Calculated properties

formula & symmetry & system & functional & remark & result \\
\hline
amorphous Ga-Zn oxide (Ga:Zn = 5:1) & - & Ga atom (with a share of the trapped electrons; neighbours O at 1.87, 1.88 and 1.91 Å; nearest metal Ga at 2.43 Å; 2.99 Å from the defect) at interstitial H (charge -1; as a hydroxyl; nearest metals Ga at 2.4 Å, Ga at 2.5 Å, Ga at 2.8 Å, Ga at 3.0 Å and Ga at 3.2 Å) & r²SCAN & a learned potential made the glass; metals trap two of the electrons; includes a lasting rearrangement of the glass & Δns in the atomic sphere relative to the same atom without the defect 0.08 \\
V_Ga close to the coherent Al0.25Ga0.75N/GaN(0001) heterointerface, Al0.25Ga0.75N strained to GaN & - & 6.2 Å into the GaN from interface 1, the Ga face, (0001), of GaN against Al0.25Ga0.75N, at a site bonded to 4 N & HISS & one site in one model; the defect moves or rebonds away from this site; the same calculation in HSE06 missed its lab check & U_eff = E(q+1) + E(q−1) − 2E(q) at q = +3 0.67 eV \\
Ti-doped t-HfO2 (P42/nmc, 6.25% Ti on cation sites) & - & clamped to the polar phase's (001) plane at 0% biaxial strain, in its own lowest orientation, one quasi-random Hf30Ti2O64 cell & r2SCAN+rVV10 & this method missed its lab check; the tetragonal cell is distorted, and is tetragonal only on average & energy relative to the polar orthorhombic Pca2_1 film 58.9 meV per formula unit \\
bare AlN(10-10) surface & - & ordered monolayer of the phosphonic acid C12H27O3P (R-PO(OH)2 → RPO3H* + H*, R = dodecyl, H* on a surface anion), 4.32 molecules per nm², 2 per cell & rev-vdW-DF2 & this kind of calculation missed its lab check; protons moved, so the layer isn't quite the equation's product; the molecules pull a cation off the surface, and may etch it & z_max(molecules) − z_max(uncoated surface), excluding H atoms 15.0 Å \\
iridium thermal ALD on the Ir(100) surface by alternating Ir(acac)(CO)2 and HCOOH pulses & - & doses: 10 Pa for 2 s then 100 Pa for 10 s, with 5 s purges, acac: acetylacetonate & a mean-field microkinetic model on RPBE//rev-vdW-DF2 (worse than guessing on published processes) & this model missed its lab check; the model has no sink for the precursor's carbon, so any that stays limits growth & ALD window lower temperature limit, 50–400 °C scan 350 °C \\
a shorted capacitor of wurtzite Al0.67Sc0.33N (0001) between Ir(111) electrodes & - & 8 cation planes thick, ordered alloy with zigzag chains of the rarer cation, fcc Ir strained to fit the film, abrupt single-domain model, polarized from bottom to top, with one N moved from the film's outermost layer into the electrode at the bottom interface, one per 55 Å², neutral cell, planes counted from the interface that the polarization points away from & r2SCAN+rVV10 & not checked against measurements & Bader charge averaged over the cations in cation plane 7 2.22 e; Bader charge averaged over the cations in cation plane 8 2.17 e \\
HfO2 with the monoclinic P21/c structure and dual cation substitution by Sc (6.25%) and P (6.25%) & - & stress-free, one quasi-random Hf28Sc2P2O64 cell & r2SCAN+rVV10 & not checked against measurements & direction-averaged optical permittivity 4.42 \\
a-InZnO (In:Zn = 2:1) & - & O atom (neighbours Zn at 2.01 Å (which has 5 O), In at 2.10 Å (6 O), In at 2.18 Å (6 O), In at 2.23 Å (6 O)), defect-free, quenched sample 4, 1 eV broadening, energy scale calibrated to ZnO's measured peak & r2SCAN with half a core hole & not checked against measurements; a learned potential made the glass & O K-edge XANES peak height (absolute cross section, peak 1 of 2) 0.78 Mb; O K-edge XAS peak cross-section (peak 2 of 2) 1.15 Mb \\
complex of InH2F with SiH3F formed when InHF2 and SiH4 exchange ligands in the gas phase & - & singlet & PBE0-D3(BJ)//ωB97X-D3(BJ) & not checked against measurements & enthalpy relative to the separated reactants at 298 K -105.5 kJ/mol \\
the first transition state in the aqueous oxidation of the Si-H bond of Si(OSiH3)(SiH3)2-H (a cluster model of silicon's native oxide) by H2O2 with NH3 & - & 3 further explicit waters, etchant at 1 mol/L, its parts already together, multistep oxidation; at this point: Si-O forms and H transfer & B3LYP-D4/C-PCM & - & Si–H(leaving group) distance 1.483 Å; unsigned wavenumber of the imaginary mode 728 1/cm; Si-O distance (forming bond) 2.579 Å; entering group–reaction centre–leaving group angle 70 deg \\
aqueous Si(OH)F2-GeH3 + OH⁻ reaction (Si–Ge cleavage, SiGe cluster model) & - & 3 further explicit waters, etchant at 1 mol/L, associative path & PBE0-D3(BJ)/SMD//B3LYP-D4 & this method missed its lab check; ωB97M-V's barriers for Ge and SiGe are far above those from measured etch rates & overall free-energy barrier ΔG‡ (25 °C, largest climb from the reactants or any earlier minimum) 47.6 kJ/mol; log10(k_Eyring/s⁻¹) per bond at 25 °C with 1 mol/L etchant 4.4 \\
β-gallium oxide & - & Zn-on-Ga substitution neighboring an O vacancy (ZnGa–VO), charge 0, spin 1/2, on the O site with 3 Ga at a mean 1.91 Å and the Ga site with 6 O at a mean 2.00 Å, about C1 symmetry, nucleus: O with 3 Ga at 1.84 to 1.95 Å, 1.85 Å from the atom with the most spin & r2SCAN on HSE06 geometries & this charge is never the stable one; in a test radical the isotropic part was over 25% off the all-electron value & ¹⁷O isotropic hyperfine coupling constant -52.4 MHz; ¹⁷O dipolar hyperfine coupling T (A∥ = a_iso + 2T) -10.5 MHz \\
layered hexagonal (held flat) Al0.67Sc0.33N with Zn on 2.08% of the cation sites and Si on 2.08% of the cation sites & - & stress-free, one quasi-random Al30Sc16SiZnN48 cell & r²SCAN & not checked against measurements & unit-cell dimension a 3.434 Å; unit-cell parameter c 4.288 Å \\
diamond cubic Si & Fd-3m & Zn on Si's site next to interstitial F, net spin 2 μB at charge +1 and 1 μB at charge 0 & HISS & the spin is unsure; this method missed its lab check & trap level Et − Ev (+/0) 0.14 eV; trap depth Ec − Et (+/0) 1.28 eV \\
aqueous conversion of [Ce(C6H4NO2)(H2O)7]²⁺ (capped square antiprismatic, doublet, ligand bound by 1 carboxyl O and 1 ring N) to [Ce(C6H4NO2)(H2O)8]²⁺ (capped square antiprismatic, doublet, ligand bound by 1 carboxyl O) & - & balanced by liquid water; ligand, in any protonation state: picolinate & r2SCAN-D4/SMD//B3LYP-D4 with no outer waters & not checked against measurements; Ce's f orbital was held fixed, which can move it by several kJ/mol & standard Gibbs energy change (ΔG°, 25 °C) 5.8 kJ/mol \\
bare Cu(111) & - & O atom (in H3OSi; bonded to H and Si) of reacted SiH3(OH) (split into H3OSi (on Cu) and H (on Cu)), coverage 1.14 per nm² & RPBE ΔSCF on r2SCAN+rVV10 geometries & its lab check passed, but had no case like this; other products may be lower & O 1s BE (vs. EF, one-point calibration to experiment) 531.41 eV \\
interstitial O near the a-HfO2/a-In3GaZn2O8 interface & - & 5.1 Å into the amorphous HfO2 from interface 1, bonded to 2 Hf + 1 O at charge 0, bonded to 3 Hf at charge -2, Fermi level at the VBM of amorphous In3GaZn2O8, against O2 molecules & HISS & one site in one model; includes a wider rearrangement of the stack; not checked against measurements & formation energy of the defect with charge q = -1 2.49 eV \\
second transition state in the aqueous cleavage of the Si-N bond of Si(OSiH3)(NH2)2-NHSiH3 (a cluster model of silicon oxynitride) by OH⁻ with N(CH3)4⁺ & - & 3 further explicit waters, etchant at 1 mol/L, its parts already together, associative path; at this point: H transfer & B3LYP-D4/C-PCM & - & Si–N(leaving group) distance 1.964 Å; unsigned wavenumber of the imaginary mode 1058 1/cm \\
zinc-blende gallium antimonide & F-43m & vanadium-on-Ga substitution, net spin 2 μB at charge 0 and 3 μB at charge -1 & HISS & this method missed its lab check & trap level Et − Ev (0/-) 0.39 eV; trap depth Ec − Et (0/-) 0.69 eV \\
amorphous oxide with a metal composition of In:Ga:Zn = 3:1:1 & - & In atom (bonded to 5 O; to 6 O without the defect; 2.37 Å from the defect) at an O vacancy (charge +2; the missing O was bonded to 3 In and 1 Zn; nearest metals In at 2.2 Å, In at 2.4 Å, Zn at 2.7 Å, In at 2.7 Å and Zn at 2.9 Å) & r²SCAN & such values missed their lab check, which had only other elements; a learned potential made the glass & ¹¹⁵In nuclear quadrupole coupling constant (C_Q) -122 MHz; quadrupolar asymmetry parameter ηQ 0.61 \\
bilayer of GaSe-type In2SeTe (Se-In-In-Te from the bottom) on GaSe-type In2SeTe (Te-In-In-Se from the bottom) sliding from AbbA BaaB to AbbA CbbC stacking & - & sites lettered from the bottom, anions in capitals & DFT-LDA & not checked against measurements & lattice constant set equal to that of the freestanding monolayer 4.097 Å; sliding energy barrier out of the AbbA CbbC stacking 42.75 meV per unit cell; sliding barrier per area (out of AbbA CbbC stacking) 2.942 meV/Å²; ΔE_slide out of AbbA BaaB stacking 19.03 meV per unit cell; peak interlayer shear stress (out of AbbA CbbC stacking) 636 MPa \\
HfO2 with the monoclinic P21/c structure and dual cation substitution by Sr (6.25%) and Mo (6.25%) & - & stress-free, one quasi-random Hf28Sr2Mo2O64 cell & DFT-LDA & not checked against measurements & direction-averaged optical permittivity 5.29 \\
TiBr4* → TiBr3* + Br* step on Al-terminated Al3Ti(110) at a CH3 precoverage of 7.1 nm⁻² & - & 1.4 nm² cell & RPBE//rev-vdW-DF2 & an adsorbed state may be short-lived; the layer has a lower arrangement that the search missed; the search may have missed a lower arrangement of the layer; the layer is metastable; getting through the layer probably has a higher barrier; the reactant is unbound in this method, so this means little & energy barrier for the surface reaction from the adsorbed initial state 3.48 eV \\
Ni3Si (trinickel silicide) & Pm-3m & interstitial Cl atom (Cl_i), most stable site, Cl taken from Cl2 gas & PBEsol on rescaled r2SCAN geometries & not checked against measurements; the small cell strains the interstitial, raising its energy & E_sol (no ZPE) 6.20 eV; zero-point-corrected dissolution energy (zero-point term from r²SCAN) 6.25 eV \\
amorphous oxide with a metal composition of In:Ga:Zn = 1:3:2 & - & O atom (bonded to 1 In, 2 Ga and 1 Zn at 1.98 to 2.23 Å), defect-free, quenched sample 8 & HSE06 on r2SCAN geometries & such values missed their lab check; a learned potential made the glass & ¹⁷O C_Q 2.31 MHz \\
reaction CoCp2* → Co(Cp)* + (Cp)* on Co/Si-terminated CoSi(100) precovered with 20.5 Co per nm² & - & 1.56 nm² cell & harmonic transition-state theory on rev-vdW-DF2 & this method missed its lab check on clean surfaces' barriers; the path may rise further; only an estimate, as no saddle converged; may be too fast, as any rise to the separated fragments isn't counted & log10 γ at 300 °C, γ = reaction probability per gas-surface collision 0.0 \\
thermal ALD of Ru on Ru(10-15) from Ru(N,N'-dimethylacetamidinate)2(CO)2, followed by H2 & - & doses: 10 Pa for 2 s then 100 Pa for 10 s, with 5 s purges, Me-amd: N,N'-dimethylacetamidinate & a mean-field microkinetic model on RPBE//rev-vdW-DF2 (worse than guessing on published processes) & this model missed its lab check; every site acts as a step edge in the model; the precursor already loosens a ligand as it lands; the model has no sink for the precursor's carbon, so any that stays limits growth; self-limited growth; growth that counts as self-limited may still rise with the dose & net Ru GPC at 200 °C 7.6 atoms/nm²; net Ru GPC at 300 °C 12 atoms/nm²; net Ru GPC at 400 °C 3.1 atoms/nm² \\
reaction Ni(tmeda)Cl* + AlH3Cl* → NiH(tmeda)Cl* + AlH2Cl* on Al-terminated NiAl(100) & - & tmeda: tetramethylethylenediamine & RPBE//rev-vdW-DF2 & - & reaction barrier referenced to the separately adsorbed reactants 0.36 eV \\
gaseous TiCp(OH)2Cl & - & - & ωB97X-D3(BJ) & - & dipole moment 3.79 D \\
HfSiO4 (hafnium silicate) & I41/amd & F-on-O substitution (FO), net spin 0 μB at charge +1 and 1 μB at charge 0 & HISS & one charge is never the lowest (negative U) & generalised configuration coordinate offset ΔQ between the +1 and 0 charge states 4.86 amu^½ Å; ΔR_max between charge states +1 and 0 0.70 Å \\
attack of F⁻(aq) that cleaves the Y–O linkage in Y(OH)2(H2O)–OSi(OH)3 (a molecular model of yttrium silicate) & - & 3 further explicit waters, etchant at 1 mol/L, a path on which the metal first binds the new group & PBE0-D3(BJ)/SMD//B3LYP-D4 & this method missed its lab check; the change with temperature is unreliable; the metal has fewer neighbors than in many solids, so may react far more easily than its film; the metal may hold too few waters; ωB97M-V's barriers on metals are below measured ones; forms with a further bridge, which can be much lower, were left out & log10(k_Eyring/s⁻¹) per bond at 80 °C with 1 mol/L etchant 7.8 \\
pair of identically oriented GaSe monolayers undergoing interlayer slip from AbbA BccB to AbbA CaaC stacking & - & at +4% biaxial strain, sites lettered from the bottom, anions in capitals & optB86b-vdW & the same calculation in r2SCAN+rVV10 missed its lab check; sensitive to the choice of valence shells & FK-model width of a shear domain boundary 3.62 nm \\